Calculated properties

r2SCAN meta-GGA gives B at the Cu(111)/α-Al<sub>2</sub>O<sub>3</sub>(0001) coincidence interface with Al-terminated α-Al<sub>2</sub>O<sub>3</sub> (most stable site, one solute atom per 0.72 nm², matched at 13:4 surface cells, rotated by 13.9°, Al2O3 strained by -4.2% and -4.2%) (remark: an idealized interface, with no sites tried inside the Al2O3; a lower, rearranged form isn't counted) a shortest B-O distance from the solute of 1.48 Å, a Bader charge of the B solute of 1.75 e and a Voronoi volume of the B solute of 7.6 Å³.
r2SCAN+rVV10 gives lone Cd atom on a substrate-free pristine 1T-PtS<sub>2</sub> single layer (at the transition state for passing through) (remark: the highest hop lies on one face, not in the crossing) a distance from the sheet's mid-plane of 1.74 Å, a Bader charge of Cd of 0.75 e, a Hirshfeld moment of Cd of 0.01 μB, a net spin moment of 0.0 μB, a shortest Cd-S distance of 2.36 Å and a shortest Cd-Pt distance of 2.71 Å.
LAK on r2SCAN geometries predicts that an In atom (bonded to 6 O; 3.13 Å from the defect) at an O vacancy (charge +2; the missing O was bonded to 4 In; nearest metals In at 2.1 Å, In at 2.4 Å, In at 2.6 Å, In at 3.1 Å and In at 3.1 Å) in a-InZnO (In:Zn = 5:1) (remark: such values missed their lab check, which had only other elements; a learned potential made the glass) has a quadrupole coupling C_Q of ¹¹⁵In of 211 MHz.
G0W0@ωB97X-D3(BJ)//ωB97X-D3(BJ) gives gaseous BMe2I (name: iododimethylborane) (remark: not checked against measurements) a binding energy of occupied level 9 (counted from the highest, with levels of like energy grouped) of 21.0 eV, a binding energy of occupied level 10 (counted from the highest, with levels of like energy grouped) of 22.6 eV and a binding energy of occupied level 11 (counted from the highest, with levels of like energy grouped) of 23.5 eV.
HSE06 on r2SCAN+rVV10 geometries predicts that the 180° domain wall on (010) in polar orthorhombic (Pca21) Hf0.857Y0.071Nb0.071O2 (with the tetragonal pattern reversed and the polar layers in register, which is locally Pbca, one random arrangement of 168 sites) (remark: not checked against measurements) has a wall energy of -25 mJ/m² and a mean barrier for the wall to move one step, held flat (with oxygen crossing the cation plane) of 301 mJ/m².
rev-vdW-DF2 predicts that the band of the rock of CH3 bonded to Pt (mixed with the bend of CH bonded to two C and Pt; 5 modes per cell) at the reacting site after the step Pt(MeCp)Me3 → Pt(MeCp)Me2* + Me* on p(2×2)-O on Ru(0001) at a quarter monolayer in hcp hollows (1.0 nm² cell) (remark: not checked against measurements; the product may have lower forms) has an infrared intensity (per cell, field normal to the surface) of 4.5 km/mol.
r2SCAN+rVV10 predicts that the reaction In(CH3)3(g) → In(CH3)2* + CH3* (dissociative adsorption) at two neighbouring rebonded atoms at a step's foot (bare Si and bare Si) on H-covered Si(001)-(2×1) with rebonded SB step edges, apart from the reacting sites (4.73 nm² cell) (remark: this method missed its lab check on barriers; a barrierless path may exist; a lower path may exist) has an activation barrier (from the adsorbed state) of 0.31 eV, a transition-state energy (relative to the separated reactants) of -0.50 eV, a reverse barrier of 2.79 eV and an overall barrier (largest rise from any state to a later one) of 0.31 eV.
r2SCAN meta-GGA predicts that As on C's site next to interstitial C in C [Fd-3m] (charge -1, Cs symmetry, local vibrational mode: the 4th highest of 5 found about its light atoms, mostly of atoms other than the defect's C) (remark: the defect has a further local mode, which wasn't calculated) has a share of the mode's kinetic energy (on a C 1.38 Å from the defect's C) of 0.28, a share of the mode's kinetic energy (on a nearby C, the highest in share of 4 such) of 0.21, a share of the mode's kinetic energy (on a C 1.33 Å from the defect's C) of 0.12, a share of the mode's kinetic energy (on a nearby C, the 2nd highest in share of 4 such) of 0.10, a share of the mode's kinetic energy (on a nearby C, the 3rd highest in share of 4 such) of 0.08 and a share of the mode's kinetic energy (on a nearby C, the 4th highest in share of 4 such) of 0.04.